Computed values

compound & space group & system & functional & remark & result \\
\hline
gaseous Ta(allyl)Cl3 & - & name: (allyl)trichlorotantalum & ωB97M-V//ωB97X-D3(BJ) & not checked against measurements & adiabatic ionization energy 7.04 eV \\
Sc-substituted Pbca ZrO2 (6.25% of cation sites) carrying both compensating (1.56%) and uncompensated (1.56%) vacancies on the O sublattice & - & stress-free, one quasi-random Zr30Sc2O62 cell & r2SCAN+rVV10 & not checked against measurements & calculated Eg (counting any defect levels) 1.6 eV \\
water interstitial (H2O or 2 OH) in amorphous In-Ga-Zn oxide of atomic ratio In:Ga:Zn = 5:1:3 & - & - & HISS & a learned potential made the glass; not checked against measurements, and a related check on crystals missed & standard deviation over sites beside voids of the energy as two hydroxyls less that as the whole molecule 0.52 eV \\
CH2C* + O* → CHC* + OH* on Ru(0001) & - & - & harmonic transition-state theory on rev-vdW-DF2 & this method missed its lab check on barriers & log10 of the forward rate constant in site⁻¹ s⁻¹ at 200 °C and unit coverages -4.9; log10 of the forward rate constant in site⁻¹ s⁻¹ at 300 °C and unit coverages -1.7; log10 of the forward rate constant in site⁻¹ s⁻¹ at 400 °C and unit coverages 0.5; log10 of the reverse rate coefficient in s⁻¹ per surface site at 300 °C, for unit coverages of the reacting species 3.0 \\
a-InGaZnO4 & - & Zn atom (bonded to 4 O; 2.16 Å from the defect) at an O vacancy holding two H (charge 0; as two H on metals; the missing O was bonded to 1 In, 1 Ga and 1 Zn; nearest metals Ga at 1.8 Å, Zn at 2.2 Å, In at 2.3 Å, Zn at 2.8 Å and Ga at 3.6 Å) & HSE06 on r2SCAN geometries & such values missed their lab check; a learned potential made the glass; includes a lasting rearrangement of the glass; the sign means little, as η is near 1 & ⁶⁷Zn quadrupole coupling constant (C_Q) -20.2 MHz \\
F_O in amorphous In-Ga-Zn-O (In:Ga:Zn = 2:3:1) & - & at an O site originally bonded to Ga at 1.84 Å, Ga at 1.87 Å, In at 2.07 Å & HISS & a learned potential made the glass; not checked against measurements; one site in one model; includes a lasting rearrangement of the glass & (+/−) CTL below the CBM -0.40 eV \\
Ce on the Al site at the 180° domain boundary on the (11-20) plane in wurtzite AlN & - & the armchair inversion boundary, charge +1, one defect per 107 Å² of wall, wall moving held flat & r2SCAN+rVV10 & not checked against measurements & domain-wall propagation barrier in the absence of the defect, at equal wall area 2.042 eV \\
rearranged clean β-Ga2O3(010) following O → 2 Cl substitution at 2.9 sites/nm² & - & reaction O(surface) + Cl2(g) → 2 Cl(surface) + 1/2 O2(g), 1.37 nm² cell & rev-vdW-DF2//r2SCAN+rVV10 & not checked against measurements; a rebuilt layer, which a real surface needn't reach & coverage-averaged reaction energy, 0 → this coverage -1.40 eV \\
monoclinic HfO2 & P2_1/c, No. 14 & pair made of a N dopant on an O site and a N dopant on an O site, charge +4, at a 3-fold site of O, C1 symmetry, atom: the other of the defect's two N, with 1 N and 2 Hf as neighbours & r2SCAN & - & largest wavenumber from the one-atom partial Hessian (rest of the lattice frozen) 1581 cm^-1; second-highest vibrational wavenumber from the single-atom partial Hessian (all other atoms frozen) 383 cm^-1; ν̃_E (softest axis, all other atoms fixed) 316 cm^-1 \\
metal-insulator-metal structure with Ru(0001) electrodes and an amorphous HfO2 dielectric & - & O atom (bonded to 3 Hf at 2.11 to 2.25 Å and 2 Ru at 2.22 to 2.42 Å; 1.9 Å into the amorphous HfO2 from the electrode's outer plane) in a stack & LAK ΔSCF on r2SCAN geometries & atoms' shifts narrowly missed their lab check; one small model of the interface; the stack has a lower, rebuilt form; the shift's zero is unsure by a few tenths of an eV & O 1s binding energy shift relative to the average in amorphous HfO2 at 3 to 5.5 Å from the metal 0.48 eV \\
amorphous MoO3 with 4.1 OH per nm² (a model of molybdenum's native oxide) & - & ethanol adsorbed, 1.46 nm² cell & r2SCAN+rVV10 & one patch of a glass that a learned potential made & minimum O(molecule)–H(surface) distance 1.65 Å; minimum H(molecule)–O(surface) distance 1.81 Å; Bader net charge of the adsorbate 0.07 e \\
ScSi & Cmcm, No. 63 & (110) surface plane, outer planes as cut: Si/Si/Sc/Sc at depths of 0.0/0.6/1.6/2.7 Å, axes: 4.0 × 9.9 × 3.7 Å & rev-vdW-DF2 & not checked against measurements & workfunction 5.0 eV \\
gas-phase reaction Al(NH2)(NMe2)2 → Al(NH2)(NMe2) + NMe2 & - & - & ωB97M(2)//PBE0-D3(BJ) & not checked against measurements & BDE at 298 K 386.1 kJ mol⁻¹ \\
the reaction SiN(CH3)2* + H* → HN(CH3)2* + Si* on Si-terminated IrSi(011) (axes b < a < c) & - & - & rev-vdW-DF2 & - & transition-state N–Si bond length for the bond being broken 3.47 Å; dTS(N-H), forming bond 1.60 Å; ν_imag of the transition state (magnitude, slab frozen) 743 cm^-1; q_Bader(ads) at the TS 0.20 e; ZPE difference between transition state and initial state -0.07 eV \\
amorphous oxide with a metal composition of In:Ga:Zn = 1:3:2 & - & O atom (bonded to 1 In, 1 Ga and 1 Zn; 2.98 Å from the defect) at an O vacancy holding one H (charge +1; as H on metal; the missing O was bonded to 3 Ga; nearest metals Ga at 1.7 Å, Ga at 1.9 Å, Ga at 2.0 Å, Zn at 3.5 Å and Zn at 3.5 Å) & r2SCAN & not checked against measurements; a learned potential made the glass; without the cell's charged background, about 0.2 eV higher per unit of positive charge; with the core hole its sign may differ & ΔEB(O 1s, initial state) with respect to the pristine-film O average -0.07 eV; initial-state O 1s core-level binding energy shift relative to the same atom in the defect-free structure 0.09 eV \\
NiYSi & Pnma, No. 62 & r2SCAN structure, axes b < a < c & r2SCAN+SOC + Boltzmann transport with a constant mean free path & not checked against measurements & orbital contribution to the transverse MR ratio (3-axis avg., B·λ = 100 T·nm) 3.1 %; orbital contribution to the transverse MR ratio (3-axis avg., B·λ = 1000 T·nm) 70 %; ordinary (orbital) longitudinal magnetoresistance averaged over three axes at a field–mean-free-path product of 100 T nm 1.2 %; ordinary (orbital) longitudinal magnetoresistance averaged over three axes at a field–mean-free-path product of 1000 T nm 19 % \\
polar orthorhombic (Pca21) ZrO2 with Mn on 9.38% of the cation sites and compensating vacancies on 4.69% of the O sites & - & stress-free, one quasi-random Zr29Mn3O61 cell & LDA & not checked against measurements; a more distorted form of the stress-free polar phase is lower & average high-frequency dielectric constant ε∞ 5.64 \\
Ni3La7 & P6_3mc, No. 186 & r2SCAN structure & HSE06 + Boltzmann transport with a constant mean free path & the same calculation in r2SCAN missed its lab check & ordinary RH at 295 K (H ∥ a, low-field limit, negative if electron-like) 3.81 ×10⁻¹⁰ m³/C; initial slope dρ_H/dB of the ordinary Hall resistivity at 295 K for B ∥ c (negative if electron-like) -13.7 ×10⁻¹⁰ m³/C; 295 K ordinary Hall coeff. (low field, avg. over directions, − for electrons, + for holes) -2.01 ×10⁻¹⁰ m³/C \\
Sr-Zr co-doped wurtzite AlN with 8.33% Sr and 8.33% Zr on the cation sites & - & stress-free, one quasi-random Al40Sr4Zr4N48 cell & HSE06 & - & static dielectric constant perpendicular to c at fixed strain 9.27; ε33^S (static) 11.73 \\
atomic krypton (one atom) on a free-standing pristine two-layer sheet of hexagonal SiO2 & - & at the transition state for passing through & r2SCAN+rVV10 & within the noise & imaginary wavenumber along the reaction path (frozen sheet) 87 cm^-1 \\
monoclinic P21/c phase of ZrO2 with 6.25 cat.% Al, a compensating O-vacancy site fraction of 1.56% and an uncompensated one of 3.12% & - & stress-free, one quasi-random Zr30Al2O61 cell & r2SCAN+rVV10 & - & effective coordination number of aluminum 5.2; average length of bonds to Al 1.914 Å; effective coordination number of zirconium 6.4; average length of bonds to Zr 2.134 Å; effective coordination number of oxygen 3.3; average length of bonds to O 2.117 Å \\
[Mn(C6H5O7)(H2O)4]⁻(aq) & - & octahedral, sextet, ligand bound by 2 carboxyl O, protonated at alcohol O; ligand, in any protonation state: citrate & B3LYP-D4/C-PCM with no outer waters & - & smallest bond length r(Mn–O) to a ligand carboxyl group 2.120 Å; longest Mn–O coordination bond length to a carboxyl donor atom 2.180 Å; shortest Mn–O(aqua) bond length 2.198 Å; maximum Mn–O distance to coordinated water 2.282 Å \\
amorphous In-Ga-Zn oxide (In:Ga:Zn = 4:1:1) & - & O atom (bonded to 3 In and 1 Zn; 2.82 Å from the defect) at an O vacancy holding one H (charge -1; as H on metal; the missing O was bonded to 3 In and 1 Ga; nearest metals In at 2.2 Å, In at 2.2 Å, Ga at 2.6 Å, In at 2.9 Å and In at 3.0 Å) & LAK on r2SCAN geometries & such values missed their lab check; a learned potential made the glass; metals trap two of the electrons, and in HSE06 such forms are almost never as stable as charge +1; includes a lasting rearrangement of the glass & ¹⁷O C_Q -2.36 MHz \\
Nb & Im-3m, No. 229 & Ge replacing Nb at the peak of the γ-surface path for a 1/2[1-11] displacement on (110) & RPBE on r2SCAN geometries & not checked against measurements & segregation energy at the site closest to the fault plane (negative = bound) -0.143 eV \\